Computed values

| formula | symmetry | case | functional | result |
|---|---|---|---|---|
| IrCoZn6 | Pmm2 | - | r2SCAN meta-GGA | lattice parameter a 4.215 Å; cell parameter along the b axis 5.229 Å; length of lattice vector c 4.752 Å |
| La3InO3 | C2/m | - | r2SCAN meta-GGA | lattice parameter a 14.90 Å; cell parameter along the b axis 4.026 Å; length of lattice vector c 12.61 Å |
| Rh5Sr2Ge4 | Fmmm | Sn_Ge, 1 in 12 | r2SCAN meta-GGA | lattice parameter a 5.804 Å; cell parameter along the b axis 10.11 Å; length of lattice vector c 14.35 Å; mean dopant–neighbour distance over the 5 closest atoms 2.635 Å; per-atom volume change ΔV/V0 1.241 % |
| L12 PdCo3 | - | - | r2SCAN meta-GGA | lattice parameter a 3.636 Å; volumetric mass density 9.787 g cm⁻³; nearest-neighbor distance averaged over all atoms 2.571 Å; shortest interatomic distance d_min 2.571 Å |